{"formula": "cubic Y₂O₃", "sg": "Ia3̄, cubic", "case": "Ge incorporated on the Y sublattice paired with Ca incorporated on the Y sublattice, charge +1, spin 1/2, on the Y site with 6 O at a mean 2.28 Å and the Y site with 6 O at a mean 2.28 Å, about C1 symmetry, nucleus: Y with 6 O at 2.20 to 2.46 Å, 2.23 Å from the atom with the most spin", "xc": "DFT-HSE06", "remark": "the isotropic part lacks core polarization", "⁸⁹Y HFC principal value (smallest in magnitude) [MHz]": 8.28, "intermediate-magnitude principal component of A(⁸⁹Y) [MHz]": 8.50, "yttrium-89 principal hyperfine coupling of greatest magnitude [MHz]": 8.85}
{"formula": "sapphire (Al₂O₃)", "case": "vacancy on the O sublattice paired with Y incorporated on the Al sublattice, charge +1, spin 1/2, about C1 symmetry, nucleus: Y with 9 O at 2.07 to 3.04 Å, part of the defect, 3.06 Å from the atom with the most spin", "xc": "DFT-HSE06", "remark": "the isotropic part lacks core polarization", "⁸⁹Y HFC principal value (smallest in magnitude) [MHz]": -127, "intermediate-magnitude principal component of A(⁸⁹Y) [MHz]": -128, "yttrium-89 principal hyperfine coupling of greatest magnitude [MHz]": -165}